Calculated properties

Within r2SCAN+rVV10, the trigonal SiTe2 (0001)/trigonal PtS2 (0001) interface (remark: this method failed a lab check: work of separation) is found to have a work of separation of 0.294 J/m².
P4/mmm NbIr(110) on Fm-3m Cu(100) was studied in r2SCAN+rVV10, where its work of separation equals 3.98 J/m², its shortest distance across equals 2.49 Å and its contact potential equals 0.0709 eV.
Re3Ge7 in Cmcm, #63 was studied in r²SCAN, where its volume equals 16.1 Å³ per atom.
palmierite-type Ba3Nb2O8 in R-3m was studied in r²SCAN, where its strain at the best match to 4H-SiC(0001) that keeps its symmetry equals 1.6 %, its smallest cell that fits 4H-SiC(0001) within 2% equals 33 Å², its strain at the best simple match to 4H-SiC(0001) that keeps its symmetry equals 1.6 % and its strain at the best simple match to 4H-SiC(0001) equals 1.6 %.
Within r2SCAN+rVV10 with HSE06 band edges, the D019 Ti3Al (20-21)/tetragonal HgCdTe2 (100) [zincblende (110)] contact (remark: this method failed a lab check: a barrier's change between two metals on one substrate) is found to have an electron barrier of -0.432 eV and a hole barrier of 0.865 eV.
Within r²SCAN, Er2OsAl3 in P6_3/mmc, #194 is found to have a shear modulus of 74 GPa and a Young's modulus of 183 GPa.
Within r2SCAN+rVV10, monolayer arsenene on a NiSi2 (110) electrode is found to have a unrelaxed work of separation of 0.624 J/m², a spacing of 2.49 Å, a work function of the contact of 4.82 eV and a change of vacuum level on adding the sheet of -0.518 eV.
Within r2SCAN+rVV10, the hexagonal WC (10-10)/t-ZrO2 (001) interface is found to have a shortest distance across of 1.42 Å and an interface dipole of 0.470 eV.
Within r2SCAN+rVV10 with HSE06 band edges, the rhombohedral CsICl2 (11-20)/rhombohedral Sb2Te3 (0001) heterointerface is found to have a valence offset (film less substrate) of -1.65 eV and a conduction offset (film less substrate) of 1.35 eV.
Within HSE06 with r2SCAN's spin-orbit shift, a bilayer with WTeS on top of MoSi2N4 is found to have a calculated lower sheet's gap of 2.40 eV and a calculated upper sheet's gap of 1.65 eV.
TiNi6Cu in P4/mmm was studied in r²SCAN, where its shear modulus equals 93 GPa and its Young's modulus equals 244 GPa.
the cubic ScS (100)/cubic GaAs (100) interface was studied in r2SCAN+rVV10, where its shortest distance across equals 2.72 Å and its interface dipole equals -1.27 eV.